Al3Cu2RhHf3 (P-62m) was studied in r²SCAN, where its states at the Fermi level equals 0.58 per eV per atom.

ZnCo2V2 (P4/mbm) was studied in r²SCAN, where its states at the Fermi level equals 0.50 per eV per atom.

CaMg3Ni8 (R3m) was studied in r²SCAN, where its states at the Fermi level equals 0.76 per eV per atom.

Within r²SCAN, Sc4AsS2 (Cmcm) is found to have a states at the Fermi level of 0.54 per eV per atom.

Zr3Rh5 (Cmcm) was studied in r²SCAN, where its states at the Fermi level equals 0.36 per eV per atom.

Within r²SCAN, Pd8Ti2Sc (C2/m) is found to have a states at the Fermi level of 0.56 per eV per atom.

In3Zn3Sc2 (Pmmm) was studied in r²SCAN, where its states at the Fermi level equals 0.42 per eV per atom.

Sr2GeSi (P21/m) was studied in r²SCAN, where its states at the Fermi level equals 0.28 per eV per atom.

Within r²SCAN, Ti2Ga3Al (Cmmm) is found to have a states at the Fermi level of 0.36 per eV per atom.

ScYCS (R3m) was studied in r²SCAN, where its states at the Fermi level equals 0.011 per eV per atom.

Within r²SCAN+rVV10, VAg2Cs2Te4 (C222) is found to have a states at the Fermi level of 0.23 per eV per atom.

Pd2CaSb2 (I4/mmm) was studied in r²SCAN, where its states at the Fermi level equals 0.35 per eV per atom.

Within r²SCAN, CrMoW6 (P4/mmm) is found to have a states at the Fermi level of 0.50 per eV per atom.

AlTiAu2 (Fm-3m) was studied in r²SCAN, where its states at the Fermi level equals 0.45 per eV per atom.

W6V5Ti (Immm) was studied in r²SCAN, where its states at the Fermi level equals 0.95 per eV per atom.

Within r²SCAN, InCo3Y3 (Cmcm) is found to have a states at the Fermi level of 0.64 per eV per atom.